Calculated properties

| compound | space group | theory | result |
|---|---|---|---|
| tetragonal RuZn₃ | I4/mmm, #139 | HSE12s | DOS near E_F (about ±0.4 eV) 0.339 states/eV per atom |
| rhombohedral RbTlBr₃ | R3̄, #148 | vdW-DF2 | theoretical largest energy gap near the Fermi level 1.667 eV; theoretical energy gap between occupied and unoccupied states 0.888 eV |